[r2SCAN+rVV10] Cs8Na2In2OS7 (P1): crystallographic density D_x = 3.99 g/cm³, formation energy with respect to competing phases = 19 meV per atom, cohesive energy per atom = 3.26 eV per atom
[r2SCAN+rVV10] Zn3GaS4Br (I-4): crystallographic density D_x = 4.10 g/cm³, formation energy with respect to competing phases = 19 meV per atom, cohesive energy per atom = 3.34 eV per atom
[r2SCAN] LiRhTe2 (R-3m): crystallographic density D_x = 6.57 g/cm³, formation energy with respect to competing phases = 103 meV per atom, cohesive energy per atom = 3.51 eV per atom
[r2SCAN] Ac2Al9 (I4/mmm): crystallographic density D_x = 4.73 g/cm³, formation energy with respect to competing phases = 19 meV per atom, cohesive energy per atom = 3.88 eV per atom, DOS at the Fermi level = 0.41 per eV per atom
[r2SCAN] Y10HfN12 (I4mm): crystallographic density D_x = 6.10 g/cm³, formation energy with respect to competing phases = 47 meV per atom, cohesive energy per atom = 6.42 eV per atom, DOS at the Fermi level = 0.13 per eV per atom
[r2SCAN] Ru7RhPt2 (R3m): crystallographic density D_x = 14.35 g/cm³, formation energy with respect to competing phases = 15 meV per atom, cohesive energy per atom = 6.09 eV per atom, DOS at the Fermi level = 1.00 per eV per atom
[HSE06] LaLu3Pa4O16 (P-4m2): crystallographic density D_x = 9.96 g/cm³, formation energy with respect to competing phases = 23 meV per atom
[r2SCAN+rVV10] Hf3CoCu5 (P-62m): crystallographic density D_x = 11.46 g/cm³, formation energy with respect to competing phases = 130 meV per atom, cohesive energy per atom = 5.18 eV per atom, DOS at the Fermi level = 0.71 per eV per atom
[r2SCAN] delafossite AgScO2 (R-3m): crystallographic density D_x = 5.57 g/cm³, formation energy with respect to competing phases = -32 meV per atom, cohesive energy per atom = 5.64 eV per atom
[r2SCAN+U] MgTi7V7O24(SO4) (P1): crystallographic density D_x = 3.70 g/cm³, formation energy with respect to competing phases = 111 meV per atom
[r2SCAN] Li2As7Te12 (Cm): crystallographic density D_x = 5.75 g/cm³, DOS at the Fermi level = 0.308 per eV per atom
[r2SCAN] K8Tl3MgTaO3F12 (I4mm): crystallographic density D_x = 4.67 g/cm³, cohesive energy per atom = 4.27 eV per atom
[r2SCAN+rVV10] AuSnF9 (P-3): crystallographic density D_x = 5.81 g/cm³, formation energy with respect to competing phases = 42 meV per atom, cohesive energy per atom = 3.09 eV per atom
[r2SCAN+rVV10] Mg2ZnO3 (Immm): crystallographic density D_x = 4.79 g/cm³, formation energy with respect to competing phases = 23 meV per atom, cohesive energy per atom = 4.86 eV per atom
[r2SCAN] Ti5Nb4Pt6B18 (P-3m1): crystallographic density D_x = 9.69 g/cm³, formation energy with respect to competing phases = 65 meV per atom, cohesive energy per atom = 6.69 eV per atom
[r2SCANh] Ba35GdGe16O4 (Pm): crystallographic density D_x = 5.12 g/cm³, formation energy with respect to competing phases = 54 meV per atom